Simulation summary

When the (001) VSiO$_3$ surface (C2/c, #15) (7.4 Å thick) is calculated with r2SCAN+D3(BJ)-ATM (remark: not the ground state; doubtful: it includes the strain energy of another functional's geometry), the surface energy is 1.56 J/m^2.
When LaFe$_2$Si (R3m, #160) is calculated with HSE12s, the electronic density of states near the Fermi level (within about 0.2 eV) is 0.477 states/eV per atom, the spin polarization ratio near the Fermi energy is 2.61 % and the maximum site-projected spin moment is 2.994 μB.
When the point defect $\mathrm{C_{P}}$ in Ca$_5$SbP$_2$ (Fmmm, #69) (1/8 substitution) is calculated with SCAN+rVV10, the electronic density of states near the Fermi level (within about 0.4 eV) is 0.269 states/eV per atom.
When the (010) CoNiGe$_2$ surface (Pmn2$_1$, #31) (15.9 Å thick) is calculated with PBEsol, the surface energy is 2.45 J/m^2.
We ran HSE06 on a (101)-oriented slab of CaY$_4$Pt$_5$ (parent-cubic {510} orientation, thickness of about 10 Å, with replacement of the outermost platinum by palladium) and found that its calculated band-gap energy is 0.00 eV.
We ran PBEsol on FrRhF$_6$ (R$\bar{3}$, #148) and found that its bulk modulus B$_0$ is 9 GPa.
We ran r2SCAN+D3(BJ)-ATM+SOC on Sr$_3$Au$_4$Cu$_2$ (C2/m, #12) and found that its electronic density of states near the Fermi level (within about 0.2 eV) is 0.385 states/eV per atom.
When the (010) LaBiO$_2$Se surface (P2$_1$/m, #11) (6.1 Å thick) is calculated with r2SCAN+D4, the ionization potential (IP) is 4.47 eV.
We ran r2SCAN-L on the (100) SrIn$_2$I$_4$ surface (C2/m, #12) (12.2 Å thick) and found that its calculated lowest direct bandgap is 2.819 eV.
When Sr$_8$Cd$_2$In$_2$Sn$_3$Si (Fmm2, #42) is calculated with r2SCAN, the ΔH$_{mix}$ relative to Sr$_4$CdInSi$_2$ (Pmm2) and Sr$_4$CdInSn$_2$ (Pmm2) is 5.097 meV/atom.
We ran PBEsol on the (010) surface of BaZnO2 (Pna21) (11.0 Å film) and found that its calculated band-gap energy is 2.15 eV.
We ran SOGGA on the (100) SrV$_3$O$_8$ surface (C2/m, #12) (4.3 Å thick) and found that its maximum site-projected spin moment is 0.515 μB.
When the point defect $\mathrm{Al_{Ga}}$ (next to 4 N) in Ga$_2$NP (R3m, #160) (1/16 substitution) is calculated with LC-ωPBE, the calculated largest spacing between adjacent energy levels near the Fermi level is 4.574 eV and the calculated occupied-unoccupied gap is 4.574 eV.
When the point defect $\mathrm{Ag_{Cd}}$ (next to 1 S and 3 Te) in Cd$_3$STe$_2$ (P3m1, #156) (x_Ag = 3.7%) is calculated with r2SCAN, the cell parameter a is 4.455 Å, the cell parameter along the c axis is 11.03 Å, the average of the 4 shortest interatomic distances from the doping site is 2.697 Å and the atomic volume change ΔΩ/Ω$_0$ is -0.571 %.
When MoZr$_2$N$_3$ (P2$_1$/m, #11) is calculated with r2SCAN, the crystal density is 7.759 g/cm3, the mean NN distance is 2.194 Å, the cell parameter a is 5.558 Å, the b lattice parameter is 3.172 Å, the cell parameter along the c axis is 7.780 Å and the angle between the a and c axes of the conventional cell is 90.61 deg.
When Mo substituting for Si in A15 Nb3Si (Pm-3n) (1 in 8) is calculated with r2SCAN, the electronic density of states near the Fermi level (within about 0.4 eV) is 0.884 states/eV per atom.